{"compound": "formation of dissolved [Co(SO4)(H2O)5] from [Co(H2O)6]²⁺ and SO4²⁻ in water with release of H2O", "system": "ligand, in any protonation state: sulfate", "method": "LC-ωPBE-D3(BJ)/SMD//B3LYP-D4 with no outer waters", "remark": "the same calculation in ωB97M-V/SMD missed its lab check; the method's mean absolute error on like measurements is 8.8 log units", "log10 of the binding constant at 25 °C": 10.3}